Relaxed structures from a DFT study of interstitial O near the interface of amorphous ZrO2 on amorphous SiO2

They can include metastable forms and reference structures, such as a clean host or a free molecule. Learned potentials proposed many of the starting structures, and made any amorphous part.

A periodic cell (O151Si35Zr40), relaxed in r2SCAN:
226
Lattice="11 0 0 0 11 0 0 0 24.5741" pbc="T T T"
O 7.08 3.713 0.053
Zr 8.065 7.399 0.108
Si 8.034 2.392 0.175
Zr 3.376 10.786 0.257
O 1.217 3.32 0.584
O 0.899 8.719 0.762
O 7.071 1.282 0.912
Zr 4.362 7.57 0.921
O 9.327 2.824 1.089
Zr 10.599 4.653 1.181
O 6.269 8.045 1.181
O 1.721 0.279 1.396
O 9.051 8.764 1.407
O 8.712 5.926 1.542
Zr 7.275 10.127 1.474
Zr 10.853 10.491 1.56
O 4.035 0.936 1.898
O 3.574 9.319 1.89
O 8.994 0.164 2.107
Zr 2.283 2.173 2.103
O 0.628 5.91 2.324
O 4.14 3.404 2.543
O 3.415 6.731 2.505
Zr 5.673 1.989 2.751
O 0.149 1.409 2.952
O 7.38 3.067 2.992
O 5.871 10.839 2.97
O 0.15 9.184 3.142
Zr 9.223 1.937 3.179
Zr 7.854 5.043 3.221
Zr 1.592 7.674 3.24
O 9.789 4.17 3.253
O 7.475 9.088 3.297
Zr 9.283 8.267 3.424
O 1.516 3.515 3.453
Zr 3.739 10.493 3.533
Zr 3.936 5.1 3.723
O 5.923 5.518 3.677
O 2.58 1.082 3.981
O 8.139 0.635 4.439
Zr 0.333 5.023 4.411
O 8.309 6.656 4.419
O 10.873 7.127 4.469
O 2.735 8.8 4.486
O 5.354 1.744 4.68
O 2.151 6.019 4.651
Zr 6.701 10.074 4.9
Zr 1.118 2.003 5.051
O 9.973 2.371 5.234
O 9.156 9.11 5.349
O 4.699 10.2 5.264
O 3.818 3.88 5.377
O 7.584 4.407 5.517
O 6.127 8.151 5.527
O 0.253 0.167 5.698
O 4.43 6.286 5.653
Zr 6.494 6.189 5.808
O 1.224 3.896 5.902
Zr 9.18 0.367 6.149
O 10.136 5.333 6.133
Zr 4.101 8.39 6.197
Zr 9.776 7.348 6.308
Zr 4.426 2.196 6.406
O 2.377 1.618 6.703
Zr 9.025 3.646 6.674
Zr 2.73 5.173 6.673
O 7.275 10.651 6.782
O 8.011 6.792 7.165
O 0.449 8.069 7.2
O 8.37 1.839 7.263
Zr 0.85 10.12 7.261
O 2.788 9.727 7.378
O 4.858 0.557 7.614
O 3.143 7.033 7.565
O 5.9 2.887 7.663
O 9.817 10.331 7.84
O 3.396 3.683 8.009
O 5.065 8.762 7.974
O 10.97 3.036 8.131
O 1.227 5.495 8.127
O 5.798 5.759 8.152
Zr 6.743 0.976 8.324
Zr 1.795 2.266 8.614
O 8.749 4.23 8.623
O 0.937 0.423 8.803
Zr 1.617 7.4 8.903
Zr 3.963 10.357 9.044
Zr 7.763 6.058 9.083
Zr 5.076 3.998 9.338
O 9.778 6.522 9.332
Zr 10.79 4.632 9.367
Zr 4.842 7.365 9.401
O 3.342 1.324 9.601
O 3.123 8.515 9.739
O 0.38 8.93 9.731
O 6.02 10.466 9.727
O 8.403 1.115 9.763
Zr 10.088 10.785 9.838
O 6.884 7.628 9.902
O 3.716 5.794 10.024
O 5.951 2.222 10.145
O 6.816 4.659 10.323
O 1.351 3.534 10.425
O 1.021 6.254 10.624
Zr 7.939 2.927 10.69
O 9.008 9.273 10.783
O 9.799 3.748 11.048
Zr 10.37 7.667 11.042
O 3.969 3.659 11.143
Zr 6.99 9.37 11.127
O 10.829 0.926 11.242
O 5.031 8.299 11.387
O 3.788 10.571 11.378
Zr 4.12 1.669 11.519
Zr 2.558 5.07 11.604
O 8.907 6.598 12.013
Zr 0.198 2.631 12.081
Si 4.091 9.277 12.293
O 7.338 10.886 12.331
O 2.327 1.923 12.517
O 7.843 2.432 12.579
O 0.323 7.849 12.732
O 5.394 1.579 12.99
O 7.186 8.144 13.093
O 2.849 8.68 13.135
Si 6.951 1.203 13.169
O 1.004 4.373 13.16
O 3.443 5.875 13.206
Si 8.34 7.015 13.445
O 5.159 9.707 13.476
Si 1.83 1.446 14.018
O 0.302 1.936 13.976
O 1.934 10.868 14.119
Si 6.084 8.629 14.239
O 7.682 5.819 14.304
Si 0.009 7.614 14.29
O 9.397 7.776 14.421
O 9.659 4.161 14.474
Si 2.251 9.359 14.499
Si 0.25 4.59 14.62
Si 4.285 6.002 14.571
O 5.3 7.282 14.581
O 7.224 0.941 14.737
O 5.056 4.585 14.794
O 0.405 6.173 14.864
O 2.814 2.137 15.079
O 0.916 8.678 15.083
Si 8.405 4.775 15.321
O 6.956 9.349 15.383
O 9.334 10.846 15.605
O 3.371 9.323 15.657
Si 7.683 10.777 15.728
O 7.246 3.807 15.933
O 0.749 3.925 16.011
O 3.469 6.255 15.972
Si 5.631 3.887 16.147
O 5.01 2.411 16.434
Si 3.45 1.992 16.558
O 9.104 5.528 16.569
O 9.856 10.368 16.89
O 3.148 0.519 17.124
O 0.51 1.479 17.077
Si 3.513 9.955 17.132
O 7.329 0.102 17.257
Si 1.014 3.025 17.318
O 5.103 4.794 17.406
Si 4.206 6.158 17.421
O 2.622 3 17.529
O 5.049 9.933 17.513
O 5.293 7.326 17.731
Si 10.379 0.613 17.844
Si 8.953 5.706 18.16
O 2.63 9.08 18.152
Si 6.367 10.332 18.287
O 9.362 1.741 18.452
O 7.612 6.477 18.477
O 3.093 6.427 18.574
O 0.276 3.514 18.686
O 10.215 6.534 18.72
O 8.785 4.272 18.877
Si 6.439 7.451 18.871
O 7.001 8.962 18.862
O 10.816 10.709 19.11
Si 2.682 7.875 19.233
Si 9.8 3.093 19.252
O 6.072 0.312 19.524
O 1.245 7.702 19.884
Si 10.726 7.25 20.067
O 5.922 7.019 20.347
O 3.712 8.352 20.404
O 9.887 8.597 20.412
Si 9.987 10.205 20.414
O 8.49 10.794 20.488
Si 7.072 0.511 20.767
O 9.727 2.893 20.873
O 7.257 2.09 20.97
O 10.593 6.198 21.302
Si 4.745 7.523 21.34
O 10.81 10.804 21.653
Si 8.396 2.861 21.813
O 3.911 6.283 21.954
O 6.369 10.897 22.074
O 7.823 4.328 22.174
O 5.426 8.471 22.484
O 0.977 1.877 22.868
O 5.218 4.221 22.859
Si 10.683 6.625 22.866
O 1.03 7.572 22.926
Si 0.406 0.353 23.021
O 2.592 4.111 22.971
Si 3.884 5.121 23.096
O 8.585 2.07 23.235
Si 6.174 9.748 23.162
Si 6.711 4.633 23.327
O 9.419 7.507 23.274
O 1.704 10.305 23.324
Si 1.97 2.829 23.748
O 6.794 6.166 23.749
O 10.743 5.389 23.923
Si 1.605 8.694 23.901
O 7.543 9.39 23.953
O 3.218 8.614 24.087
O 10.442 0.128 24.262
O 3.106 1.842 24.352
O 5.318 10.355 24.415
O 3.938 5.86 24.525

A periodic cell (O151Si35Zr40), relaxed in r2SCAN:
226
Lattice="11 0 0 0 11 0 0 0 24.5741" pbc="T T T"
O 7.05 3.727 0.099
Zr 8.062 7.379 0.129
Si 8.011 2.407 0.212
Zr 3.31 10.788 0.232
O 0.785 8.735 0.534
O 1.245 3.3 0.556
O 7.042 1.284 0.931
Zr 4.346 7.601 0.915
O 9.321 2.831 1.104
Zr 10.636 4.651 1.185
O 6.261 8.018 1.236
O 1.624 0.312 1.268
Zr 10.802 10.401 1.346
O 9.054 8.761 1.392
O 8.737 5.898 1.528
Zr 7.265 10.106 1.486
O 3.991 0.89 1.889
O 3.383 9.26 1.939
O 9.03 0.169 2.025
Zr 2.256 2.152 2.101
O 0.656 5.924 2.32
O 4.178 3.373 2.526
O 3.465 6.7 2.508
Zr 5.681 1.966 2.738
O 0.208 1.524 2.963
O 7.397 3.036 3.014
O 0.212 9.16 3.006
O 5.851 10.794 2.958
Zr 9.269 1.923 3.158
Zr 7.887 5.018 3.22
O 9.832 4.164 3.261
Zr 1.682 7.692 3.256
O 7.533 9.1 3.302
Zr 9.351 8.271 3.415
O 1.618 3.561 3.451
Zr 3.74 10.47 3.549
Zr 3.959 5.056 3.726
O 5.957 5.479 3.696
O 2.576 1.044 3.968
O 8.185 0.602 4.409
Zr 0.378 5.048 4.399
O 8.36 6.648 4.393
O 10.937 7.155 4.473
O 2.73 8.799 4.569
O 5.366 1.696 4.675
O 2.205 6.017 4.661
Zr 6.721 10.065 4.894
Zr 1.142 2.018 5.045
O 10.002 2.35 5.241
O 9.227 9.105 5.328
O 4.721 10.168 5.271
O 3.858 3.855 5.39
O 7.636 4.396 5.528
O 6.177 8.139 5.526
O 0.29 0.162 5.647
O 4.479 6.264 5.673
Zr 6.539 6.173 5.798
O 1.25 3.902 5.894
Zr 9.221 0.358 6.128
O 10.176 5.337 6.115
Zr 4.154 8.358 6.228
Zr 9.821 7.347 6.302
Zr 4.459 2.164 6.417
O 2.414 1.597 6.692
Zr 9.084 3.631 6.674
Zr 2.766 5.15 6.688
O 7.316 10.633 6.768
O 8.06 6.779 7.164
O 0.494 8.047 7.207
Zr 0.916 10.095 7.184
O 8.408 1.821 7.256
O 2.84 9.681 7.415
O 4.892 0.524 7.629
O 3.179 7.005 7.579
O 5.936 2.851 7.683
O 9.879 10.285 7.792
O 3.43 3.646 8.019
O 5.12 8.713 7.999
O 0.03 3.012 8.126
O 1.258 5.486 8.138
O 5.839 5.735 8.169
Zr 6.787 0.94 8.322
Zr 1.836 2.218 8.637
O 8.812 4.206 8.622
O 0.987 0.369 8.739
Zr 1.664 7.387 8.917
Zr 7.806 6.021 9.072
Zr 4.007 10.32 9.072
Zr 5.118 3.977 9.345
Zr 10.846 4.595 9.386
O 9.807 6.474 9.398
Zr 4.906 7.337 9.448
O 3.37 1.262 9.636
O 0.421 8.891 9.75
O 6.065 10.428 9.731
O 8.441 1.066 9.754
O 3.189 8.475 9.783
Zr 10.149 10.723 9.788
O 6.951 7.583 9.939
O 3.784 5.75 10.034
O 5.977 2.17 10.173
O 6.875 4.606 10.314
O 1.412 3.511 10.413
O 1.075 6.229 10.644
Zr 7.995 2.879 10.697
O 9.066 9.247 10.792
O 9.87 3.65 11.049
O 10.928 0.889 11.135
O 4.024 3.611 11.147
Zr 10.415 7.634 11.077
Zr 7.061 9.361 11.145
O 5.135 8.294 11.442
O 3.855 10.539 11.438
Zr 4.261 1.636 11.514
Zr 2.596 5.018 11.599
Zr 0.251 2.53 12.104
O 8.984 6.612 12.138
O 7.352 10.913 12.31
Si 4.198 9.259 12.361
O 2.407 1.923 12.526
O 7.823 2.456 12.584
O 0.408 7.905 12.734
O 5.432 1.553 13.091
Si 7.007 1.198 13.217
O 1.039 4.292 13.178
O 3.497 5.86 13.16
O 7.307 8.244 13.182
O 3.015 8.55 13.22
Si 8.426 7.087 13.554
O 5.236 9.736 13.556
O 0.418 1.102 13.916
Si 2.07 1.309 13.989
O 10.517 2.26 14.016
O 2.525 10.813 14.144
Si 0.134 7.651 14.295
Si 6.172 8.668 14.319
O 9.612 4.393 14.423
Si 4.323 6.039 14.528
O 7.658 5.989 14.459
O 9.53 7.819 14.504
Si 0.238 4.615 14.596
O 5.345 7.315 14.555
Si 2.482 9.272 14.581
O 7.436 0.913 14.747
O 5.072 4.617 14.779
O 0.548 6.193 14.824
O 2.707 2.254 15.095
O 1.034 8.761 15.063
Si 8.377 4.856 15.373
O 7.017 9.382 15.502
O 3.469 6.301 15.904
O 3.478 9.18 15.852
Si 7.604 10.863 15.941
O 0.645 3.908 16
O 7.218 3.852 15.952
Si 5.595 3.943 16.159
O 4.902 2.498 16.462
O 9.13 10.917 16.499
Si 3.357 2.033 16.571
O 9.128 5.478 16.654
O 3.089 0.504 16.991
O 0.239 1.46 17.046
O 6.704 0.312 17.2
Si 0.836 2.973 17.297
Si 3.348 9.946 17.274
O 5.067 4.876 17.399
Si 4.203 6.265 17.358
O 2.44 2.915 17.572
O 5.321 7.418 17.591
Si 9.95 0.684 17.674
O 4.686 9.896 18.111
Si 8.909 5.753 18.216
O 2.296 9.138 18.198
O 7.603 6.61 18.429
Si 6.136 10.441 18.417
O 9.098 1.837 18.471
O 3.103 6.56 18.511
O 0.112 3.507 18.653
O 10.179 6.578 18.743
O 7.011 9.111 18.725
Si 6.424 7.597 18.765
O 10.335 10.604 18.823
O 8.671 4.376 19.019
Si 9.656 3.136 19.283
Si 2.573 7.923 19.25
O 6.017 0.365 19.71
O 1.206 7.594 19.973
Si 10.662 7.246 20.118
O 5.867 7.197 20.235
Si 9.879 10.226 20.334
O 3.599 8.414 20.421
O 9.87 8.618 20.469
O 8.41 10.783 20.701
Si 7.02 0.56 20.936
O 9.684 2.9 20.899
O 7.214 2.144 21.065
O 10.47 6.168 21.319
Si 4.7 7.594 21.286
O 10.915 10.931 21.364
Si 8.383 2.901 21.874
O 3.953 6.293 21.892
O 7.835 4.372 22.244
O 6.287 0.006 22.258
O 5.393 8.521 22.446
Si 0.427 0.357 22.827
O 1 1.89 22.804
O 1.059 7.509 22.816
O 5.211 4.237 22.878
Si 10.682 6.597 22.869
O 2.601 4.126 22.951
Si 3.881 5.156 23.061
O 1.714 10.296 23.141
Si 6.125 9.745 23.224
O 8.575 2.093 23.281
O 9.449 7.495 23.336
Si 6.691 4.652 23.372
Si 1.993 2.821 23.708
Si 1.595 8.697 23.739
O 6.752 6.189 23.78
O 10.777 5.364 23.922
O 10.427 0.064 24.034
O 7.511 9.364 23.969
O 3.186 8.642 24.062
O 3.135 1.815 24.277
O 3.907 5.927 24.477
O 5.276 10.239 24.538

A periodic cell (O151Si35Zr40, charge +1, net moment 1 μB), relaxed in r2SCAN:
226
Lattice="11 0 0 0 11 0 0 0 24.5741" pbc="T T T"
Zr 8.054 7.364 0.126
Si 7.973 2.385 0.241
O 7.001 3.701 0.151
Zr 3.292 10.786 0.207
O 0.749 8.724 0.52
O 1.234 3.273 0.559
Zr 4.343 7.61 0.884
O 7.011 1.258 0.964
O 9.303 2.81 1.104
Zr 10.64 4.639 1.173
O 1.619 0.295 1.265
O 6.262 8.018 1.257
O 9.039 8.731 1.405
Zr 10.793 10.388 1.35
O 8.748 5.856 1.496
Zr 7.249 10.074 1.494
O 3.981 0.875 1.877
O 3.352 9.233 1.938
O 9.017 0.148 2.034
Zr 2.244 2.129 2.1
O 0.661 5.908 2.319
O 4.179 3.364 2.513
O 3.483 6.687 2.483
Zr 5.677 1.952 2.712
O 0.206 1.476 2.978
O 7.397 3.016 3.024
O 0.223 9.14 3.007
O 5.835 10.77 2.956
Zr 9.273 1.902 3.156
Zr 7.907 4.995 3.186
Zr 1.704 7.678 3.237
O 9.839 4.142 3.26
O 7.546 9.107 3.333
O 1.597 3.525 3.449
Zr 9.361 8.268 3.432
Zr 3.736 10.448 3.536
Zr 3.993 5.057 3.694
O 5.985 5.471 3.688
O 2.589 1.032 3.98
O 8.206 0.589 4.431
Zr 0.394 5.025 4.39
O 8.368 6.63 4.366
O 10.956 7.136 4.483
O 2.227 5.996 4.638
O 2.767 8.762 4.564
O 5.402 1.672 4.662
Zr 6.712 10.086 4.897
Zr 1.159 2.001 5.063
O 10.017 2.336 5.249
O 4.711 10.182 5.278
O 3.884 3.846 5.358
O 9.275 9.092 5.359
O 7.658 4.384 5.547
O 6.19 8.155 5.537
O 4.505 6.27 5.648
O 0.318 0.152 5.739
Zr 6.576 6.179 5.762
O 1.287 3.887 5.889
Zr 9.243 0.322 6.132
O 10.198 5.314 6.125
Zr 4.179 8.368 6.22
Zr 9.896 7.343 6.311
Zr 4.475 2.153 6.374
Zr 2.806 5.167 6.644
O 2.434 1.576 6.717
Zr 9.109 3.614 6.663
O 7.354 10.603 6.776
O 8.107 6.773 7.144
O 0.548 8.106 7.207
O 8.436 1.803 7.255
Zr 0.949 10.151 7.314
O 2.862 9.706 7.454
O 4.938 0.524 7.62
O 5.966 2.848 7.618
O 3.259 7.011 7.591
O 9.894 10.302 7.892
O 3.48 3.679 7.977
O 5.157 8.756 8.007
O 0.066 3.016 8.112
O 1.272 5.541 8.063
O 5.88 5.745 8.146
Zr 6.816 0.937 8.296
Zr 1.907 2.273 8.658
O 8.811 4.139 8.69
O 0.993 0.425 8.939
Zr 1.72 7.403 8.902
Zr 7.847 6.057 9.05
Zr 4.061 10.35 9.085
Zr 5.179 3.973 9.26
Zr 10.947 4.603 9.354
O 9.844 6.468 9.373
Zr 4.929 7.355 9.411
O 3.482 1.336 9.631
O 8.551 1.114 9.736
O 0.463 8.875 9.74
O 3.228 8.502 9.786
O 6.133 10.463 9.754
Zr 10.164 10.752 9.824
O 6.981 7.611 9.912
O 3.781 5.775 10.003
O 6.148 2.222 10.084
O 1.569 3.62 10.235
O 6.901 4.671 10.314
Zr 8.07 2.981 10.482
O 1.11 6.23 10.609
O 9.1 9.234 10.769
Zr 10.465 7.611 11.05
O 4.177 3.645 11.085
O 9.94 3.726 11.078
Zr 7.082 9.346 11.139
O 10.71 1.183 11.415
O 5.141 8.307 11.415
O 3.898 10.586 11.398
Zr 2.666 4.965 11.483
Zr 4.265 1.683 11.566
O 0.291 0.046 11.764
O 8.978 6.593 12.086
Si 4.194 9.289 12.312
O 7.55 10.894 12.299
O 2.574 2.065 12.566
O 8.221 2.402 12.582
O 0.42 7.722 12.762
Zr 10.272 2.908 12.898
O 5.692 1.679 12.953
O 7.258 8.191 13.147
Si 7.202 1.192 13.16
O 3.41 5.834 13.163
O 2.957 8.68 13.157
O 0.738 4.283 13.431
Si 8.405 7.067 13.492
O 5.256 9.767 13.492
Si 1.929 1.501 13.935
O 0.318 1.653 13.956
O 2.313 10.959 14.104
Si 0.07 7.689 14.319
Si 6.145 8.675 14.287
O 7.728 5.876 14.367
O 9.458 7.864 14.443
Si 4.262 6.051 14.512
O 5.307 7.325 14.528
Si 2.378 9.419 14.497
O 9.595 4.119 14.637
O 7.575 0.942 14.715
O 5.043 4.643 14.779
Si 0.212 4.717 14.912
O 0.945 8.859 14.994
O 2.603 2.332 15.142
O 0.387 6.289 15.075
Si 8.29 4.81 15.439
O 7.021 9.41 15.437
O 3.398 9.252 15.742
O 3.423 6.316 15.897
Si 7.647 10.866 15.916
O 7.135 3.833 15.996
Si 5.501 3.931 16.162
O 0.602 3.981 16.266
O 4.853 2.468 16.425
O 9.165 10.908 16.5
Si 3.299 2.029 16.566
O 9.067 5.502 16.651
O 3.029 0.506 16.978
O 0.24 1.459 17.12
O 6.738 0.322 17.163
Si 3.32 9.949 17.202
O 4.966 4.841 17.405
Si 4.148 6.256 17.359
Si 0.86 2.935 17.481
O 5.301 7.375 17.579
Si 9.946 0.661 17.715
O 2.466 2.889 17.665
O 4.705 9.881 17.956
Si 8.892 5.745 18.241
O 2.306 9.13 18.154
Si 6.13 10.428 18.352
O 9.086 1.815 18.502
O 3.056 6.561 18.513
O 7.57 6.568 18.462
O 10.166 6.577 18.733
O 6.996 9.09 18.666
Si 6.398 7.582 18.757
O 10.305 10.563 18.846
O 0.148 3.417 18.851
O 8.698 4.347 19.007
Si 2.549 7.941 19.24
Si 9.636 3.093 19.357
O 5.972 0.326 19.66
O 1.167 7.658 19.953
Si 10.641 7.248 20.117
O 5.843 7.214 20.231
O 3.581 8.419 20.411
Si 9.823 10.198 20.356
O 9.807 8.589 20.488
O 8.348 10.76 20.69
Si 6.947 0.522 20.913
O 9.597 2.862 20.962
O 7.125 2.107 21.074
O 10.48 6.147 21.301
Si 4.667 7.579 21.282
O 10.847 10.915 21.384
Si 8.281 2.858 21.908
O 3.921 6.264 21.858
O 6.209 10.945 22.223
O 7.759 4.336 22.285
O 5.36 8.462 22.477
Si 0.385 0.353 22.834
O 0.96 1.884 22.799
O 1.04 7.506 22.801
O 2.554 4.12 22.942
O 5.156 4.222 22.923
Si 10.68 6.57 22.856
Si 3.829 5.154 23.054
O 1.675 10.294 23.133
Si 6.097 9.705 23.223
O 8.48 2.041 23.304
O 9.427 7.444 23.322
Si 6.633 4.631 23.425
Si 1.966 2.806 23.695
Si 1.565 8.696 23.728
O 6.704 6.166 23.84
O 10.795 5.341 23.91
O 7.496 9.344 23.957
O 10.398 0.069 24.053
O 3.156 8.655 24.052
O 3.116 1.796 24.246
O 3.843 5.953 24.452
O 5.258 10.198 24.547

A periodic cell (O151Si35Zr40, charge +1, net moment 1 μB), relaxed in r2SCAN:
226
Lattice="11 0 0 0 11 0 0 0 24.5741" pbc="T T T"
O 7.038 3.698 0.137
Zr 8.055 7.362 0.121
Si 8.003 2.379 0.232
Zr 3.289 10.776 0.234
O 0.766 8.698 0.514
O 1.24 3.28 0.563
Zr 4.342 7.596 0.899
O 7.038 1.252 0.954
O 9.324 2.8 1.111
Zr 10.634 4.645 1.173
O 1.594 0.299 1.279
O 6.26 8.013 1.256
Zr 10.788 10.355 1.318
O 9.038 8.723 1.413
O 8.737 5.837 1.472
Zr 7.254 10.08 1.498
O 3.967 0.874 1.897
O 3.354 9.239 1.941
O 9.04 0.14 2.041
Zr 2.236 2.138 2.118
O 0.636 5.927 2.327
O 4.179 3.357 2.515
O 3.459 6.682 2.488
Zr 5.676 1.952 2.732
O 0.22 1.536 3.022
O 7.396 3.017 3.019
O 0.221 9.148 3.003
O 5.83 10.781 2.962
Zr 9.274 1.907 3.163
Zr 7.886 5.003 3.173
Zr 1.692 7.684 3.244
O 9.826 4.154 3.263
O 7.538 9.123 3.337
O 1.635 3.575 3.454
Zr 9.355 8.293 3.452
Zr 3.72 10.458 3.551
Zr 3.949 5.04 3.696
O 5.953 5.463 3.681
O 2.586 1.048 4.008
O 8.346 6.643 4.337
O 8.193 0.602 4.432
Zr 0.37 5.043 4.393
O 10.94 7.159 4.502
O 2.201 6.016 4.65
O 2.76 8.772 4.566
O 5.387 1.693 4.681
Zr 6.702 10.1 4.903
Zr 1.142 2.017 5.08
O 9.997 2.352 5.264
O 4.697 10.199 5.29
O 3.863 3.862 5.381
O 9.251 9.11 5.383
O 7.63 4.403 5.533
O 6.163 8.17 5.531
O 4.471 6.292 5.645
Zr 6.537 6.191 5.739
O 0.296 0.172 5.76
O 1.259 3.907 5.894
O 10.173 5.334 6.127
Zr 9.223 0.355 6.156
Zr 4.156 8.384 6.226
Zr 9.877 7.358 6.329
Zr 4.442 2.161 6.397
Zr 9.076 3.639 6.653
Zr 2.776 5.19 6.652
O 2.401 1.596 6.752
O 7.332 10.617 6.787
O 8.068 6.793 7.117
O 8.372 1.844 7.24
O 0.49 8.162 7.242
Zr 0.892 10.21 7.378
O 2.807 9.692 7.492
O 4.913 0.521 7.618
O 3.242 7.027 7.607
O 5.913 2.862 7.659
O 3.43 3.712 7.999
O 5.131 8.775 8.015
O 9.873 10.453 7.95
O 0.038 3.053 8.131
O 1.238 5.595 8.062
O 5.844 5.774 8.135
Zr 6.789 0.942 8.297
Zr 1.871 2.307 8.704
O 8.773 4.184 8.671
Zr 1.697 7.468 8.892
O 1.002 0.474 8.991
Zr 7.822 6.086 9.018
Zr 4.029 10.35 9.086
Zr 5.112 4.011 9.287
Zr 10.907 4.663 9.345
O 9.821 6.541 9.33
Zr 4.918 7.361 9.417
O 3.478 1.336 9.622
O 8.492 1.177 9.733
O 3.224 8.499 9.817
O 0.47 8.985 9.767
O 6.11 10.486 9.771
O 6.983 7.645 9.889
Zr 10.169 10.897 9.942
O 3.787 5.771 10.027
O 6.076 2.252 10.133
O 1.497 3.662 10.269
O 6.84 4.719 10.298
Zr 8.004 3.035 10.466
O 1.092 6.293 10.605
O 9.109 9.311 10.793
Zr 10.447 7.685 11.03
O 4.081 3.629 11.114
O 9.823 3.873 11.067
Zr 7.084 9.356 11.137
O 10.725 1.172 11.444
O 5.159 8.289 11.427
O 3.902 10.565 11.425
Zr 4.333 1.663 11.511
Zr 2.611 4.993 11.502
O 9.012 6.633 12.078
Si 4.212 9.264 12.326
O 7.518 10.887 12.313
O 8.186 2.402 12.525
O 2.595 1.876 12.56
Zr 10.304 2.683 12.591
O 0.401 7.888 12.738
O 5.68 1.679 12.978
Si 7.199 1.202 13.158
O 3.414 5.803 13.185
O 7.289 8.176 13.164
O 3.006 8.61 13.19
O 0.815 4.055 13.274
Si 8.438 7.048 13.502
O 5.266 9.739 13.515
O 10.525 0.69 13.891
Si 2.152 1.357 13.975
O 0.435 1.651 14.187
O 2.187 10.803 14.182
O 7.788 5.822 14.344
Si 0.096 7.615 14.283
Si 6.169 8.646 14.296
O 9.625 3.995 14.534
Si 4.292 6.011 14.519
O 5.344 7.283 14.533
O 9.495 7.81 14.484
Si 2.424 9.265 14.563
O 7.571 0.94 14.714
Si 0.231 4.546 14.717
O 5.066 4.598 14.79
O 0.413 6.122 14.811
O 2.781 2.232 15.137
O 1.049 8.625 15.103
Si 8.378 4.726 15.377
O 7.038 9.394 15.444
O 3.485 9.235 15.78
O 3.451 6.289 15.9
Si 7.655 10.857 15.906
O 7.192 3.795 15.969
O 0.68 3.875 16.101
Si 5.57 3.917 16.175
O 4.926 2.461 16.511
O 9.181 10.908 16.481
Si 3.383 1.999 16.63
O 9.164 5.402 16.606
O 3.075 0.481 17.032
O 0.263 1.433 17.095
O 6.756 0.301 17.165
Si 3.371 9.919 17.247
Si 0.872 2.928 17.402
O 5.046 4.853 17.404
Si 4.18 6.238 17.359
O 2.476 2.884 17.638
O 5.287 7.4 17.588
Si 9.962 0.651 17.704
O 4.735 9.877 18.034
Si 8.91 5.72 18.175
O 2.34 9.08 18.157
O 7.577 6.556 18.31
Si 6.179 10.415 18.374
O 9.109 1.811 18.484
O 3.077 6.5 18.512
O 0.133 3.463 18.737
O 10.156 6.568 18.717
Si 6.432 7.565 18.727
O 7.043 9.071 18.667
O 10.323 10.555 18.831
O 8.681 4.35 18.989
Si 2.577 7.882 19.238
Si 9.647 3.11 19.315
O 6.039 0.327 19.671
O 1.189 7.599 19.94
Si 10.652 7.223 20.102
O 5.907 7.18 20.213
Si 9.866 10.19 20.35
O 3.618 8.364 20.396
O 9.847 8.582 20.476
O 8.4 10.754 20.711
Si 7.004 0.526 20.93
O 9.646 2.886 20.925
O 7.186 2.111 21.07
O 10.476 6.136 21.296
Si 4.725 7.551 21.266
O 10.908 10.907 21.36
Si 8.341 2.872 21.895
O 3.981 6.242 21.861
O 6.253 10.962 22.235
O 7.801 4.344 22.272
O 5.397 8.473 22.443
Si 0.413 0.342 22.824
O 0.978 1.877 22.807
Si 10.684 6.569 22.849
O 1.048 7.501 22.785
O 2.586 4.107 22.949
O 5.191 4.196 22.921
Si 3.868 5.133 23.058
O 1.7 10.284 23.143
Si 6.109 9.713 23.22
O 8.54 2.058 23.295
O 9.436 7.448 23.321
Si 6.667 4.623 23.411
Si 1.98 2.802 23.708
Si 1.586 8.678 23.722
O 6.722 6.162 23.818
O 10.802 5.343 23.907
O 10.403 0.038 24.02
O 7.5 9.347 23.97
O 3.173 8.632 24.054
O 3.119 1.787 24.268
O 3.878 5.934 24.457
O 5.254 10.205 24.533
